First-principles data

We ran HSE06-D3(BJ)//r²SCAN+rVV10 on the reaction SiH4(g) → SiH3* + H* (dissociative adsorption) at the two atoms of one dimer (bare As and bare As) on bare AlAs(001)-c(4×4)β (centre dimer within its dimer block, A = 1.28 nm²) (remark: not checked against measurements) and found that its reactant E_ad (negative for exothermic adsorption) is -0.33 eV.
When the reaction MeOH → OMe* + H* (dissociative adsorption) on bare GaAs(110) (1.35 nm² cell) is calculated with HSE06-D3(BJ)//r²SCAN+rVV10 (remark: not checked against measurements), the pre-reaction adsorption energy, negative when bound is -0.99 eV, the reaction energy relative to the separated reactants is 0.03 eV and the best-site reaction energy, separated reactants to product (best of the sites found) is -0.48 eV.
When the reaction P(SiH3)3(g) → P(SiH3)2* + SiH3* (dissociative adsorption; P(SiH3)2 goes to the Ge adatom and SiH3 to the Ge rest atom) at an adatom and the nearest rest atom (bare Ge and bare Ge) on clean Ge(111)-2×2 with adatoms (1.66 nm² cell) is calculated with HSE06-D3(BJ)//r²SCAN+rVV10 (remark: not checked against measurements), the pre-reaction adsorption energy, negative when bound is -1.14 eV and the reaction energy relative to the separated reactants is -1.86 eV.
When the etch step (*N)2(*NH)SiF + HCl(g) → (*N)(*NH)SiClF + *NH (HCl breaking the Si-N back bond (to *N)) on non-crystalline Si3N4 with areal densities of 4.3 fluorine atoms/nm² and 4.3 NH groups/nm² (at the Si atom initially bonded to one F (1.59 Å) and three N (1.69, 1.80, 1.84 Å), 1.80 Å bond cleaved, 1.16 nm² surface cell) is calculated with HSE06-D3(BJ)//r²SCAN+rVV10 (remark: not checked against measurements; one patch of a glass that a learned potential made; one site of one small amorphous model; the surface is metastable, as it has a lower form), the initial-state adsorption energy E_ad (negative for binding) is -0.42 eV and the energy change on forming the product from the separated reactants at the most favourable site identified is -1.69 eV.
When the reaction O-BEt2* + NH3 → O-BEt(NH2)* + C2H6 (co-reactant's ligand exchange; following O-H* + BEt3 → O-BEt2* + C2H6; the grafted B is bonded to one O of the surface) on low-cristobalite SiO2(101) carrying 4.9 single (Q³) SiOH groups per 100 Å² (simulation box cross-sectional area: 1.63 nm2) is calculated with HSE06-D3(BJ)//r²SCAN+rVV10 (remark: not checked against measurements), the reactant E_ad (negative for exothermic adsorption) is -0.89 eV, the E(separated products) − E(separated reactants) is -1.22 eV, the energy of the separated products relative to the separated reactants for the best site identified is -1.30 eV, the relative energy of the adsorbed product state before desorption (separated reactants = 0) is -1.19 eV and the gaseous product desorption energy is -0.04 eV.
We ran r²SCAN+rVV10 on the etch step (*Si)2(*SiF)SiF + NF3(g) → (*Si)(*SiF)SiF2 + *Si(NF2) (NF3 breaking the Si-Si back bond) on (2×1)-reconstructed Si(100) surface with each dimer atom capped by a single F (simulation box with 1.18 nm² in-plane area) (remark: not checked against measurements) and found that its initial-state adsorption energy E_ad (negative for binding) is -0.28 eV and its energy change on forming the product from the separated reactants at the most favourable site identified is -2.42 eV.
We ran HSE06-D3(BJ)//r²SCAN+rVV10 with a ωB97M-V cluster correction on the etch step (*GeF)(*Si)2SiF + HF(g) → (*Si)2SiF2 + *GeHF (HF breaking the Si-Ge dimer bond) on fluorine-passivated Si0.5Ge0.5(100)-2×1 surface with a single F bonded to every dimer atom (Si site, nearest neighbors before the step: F 1.60 Å, Si 2.35 Å, Si 2.36 Å, Ge 2.47 Å, bond broken: 2.47 Å, cell area: 1.22 nm²) (remark: not checked against measurements; one random arrangement of the alloy) and found that its initial-state adsorption energy E_ad (negative for binding) is -0.50 eV.
When the ligand transfer F* + SiCl(CH3)3 → Cl* + SiF(CH3)3, which hands Cl to a top Hf atom (originally bonded to 5 F and 3 O) on fluorinated (-111)-oriented slab of monoclinic HfO2 with 18.3 × 10¹⁴ fluorine atoms per cm² (periodic surface cell, 1.31 nm² in area) is calculated with HSE06-D3(BJ)//r²SCAN+rVV10 (remark: not checked against measurements; the starting site has a lower form; the surface is metastable, as it has a lower form), the binding energy of the reactant on the surface before reaction (negative if bound) is -0.74 eV and the overall reaction energy for the lowest-energy surface structure found, separated reactants to separated products is -0.02 eV.